DFT results

Y₅Sb₃ (#193), +1% strain applied along the [11̄00] axis by LDA => density of states N(E) averaged over approximately EF ± 0.4 eV 0.772 states/eV per atom
BiSnAu₁₀ (#5) by PBEsol => density of states N(E) averaged over approximately EF ± 0.4 eV 0.307 states/eV per atom
TaGaTe₄ (#10), lattice fixed to that of GaVTe₄ by r2SCAN+D3(BJ) => density of states N(E) averaged over approximately EF ± 0.4 eV 0.405 states/eV per atom
ordered W₀.₅Mo₀.₅B₂ (#164), ordered, space group P3̄m1, 14% unlike pairs by PBEsol => density of states N(E) averaged over approximately EF ± 0.4 eV 0.285 states/eV per atom
MoO2-type TcO₂ by r²SCAN => density of states N(E) averaged over approximately EF ± 0.4 eV 0.505 states/eV per atom
V₂MoNbO₈ (#47), (001)-plane biaxial strain: +1.6%, cell clamped out of plane by PBE => density of states N(E) averaged over approximately EF ± 0.4 eV 0.537 states/eV per atom, spin polarization near the Fermi level 64.46 %, largest local spin magnetic moment μ_spin 1.302 μ_B, total energy per atom referenced to zero strain 8.786 meV atom⁻¹, average in-plane stress (tensile positive) 8.022 GPa
AuNiSe2 (Amm2), at 1.5 GPa by PBE => density of states N(E) averaged over approximately EF ± 0.4 eV 0.800 states/eV per atom
V2TaMoO8 (Cmmm) by PBEsol => density of states N(E) averaged over approximately EF ± 0.4 eV 0.511 states/eV per atom, spin polarization near the Fermi level 66.83 %, largest local spin magnetic moment μ_spin 1.211 μ_B
GeSi14C (P3m1), +0.8% uniaxial strain along [11-20] by r²SCAN => density of states N(E) averaged over approximately EF ± 0.4 eV 0.057 states/eV per atom
AlGa₂B₃As₆ (#38) by PBE+D3(BJ) => density of states N(E) averaged over approximately EF ± 0.4 eV 0.072 states/eV per atom
In (#64) by LDA => density of states N(E) averaged over approximately EF ± 0.4 eV 0.285 states/eV per atom, maximum zone-centre vibrational frequency of the computational cell 163.8 1/cm
V2WMoS8 (Pmm2), -0.75% biaxial strain in the (010) plane by LDA (remark: doubtful) => density of states N(E) averaged over approximately EF ± 0.4 eV 0.450 states/eV per atom
In₂Ag₉Au (#65), +0.8% strain applied along the [100] axis by PBE => density of states N(E) averaged over approximately EF ± 0.4 eV 0.292 states/eV per atom
Al₆Zr₁₀O (#162), (112̄0) plane strained biaxially by -1.2% by PBE => density of states N(E) averaged over approximately EF ± 0.4 eV 0.847 states/eV per atom, average in-plane stress (tensile positive) -2.315 GPa
MnPt₂Fe (#47), uniaxial [010] strain of -3%, laterally clamped by PBEsol => density of states N(E) averaged over approximately EF ± 0.4 eV 0.684 states/eV per atom, largest local spin magnetic moment μ_spin 3.321 μ_B, uniaxial tensile stress (negative in compression) -10.60 GPa
VTa₃S₁₀ (#25) by PBE+SOC => density of states N(E) averaged over approximately EF ± 0.4 eV 0.466 states/eV per atom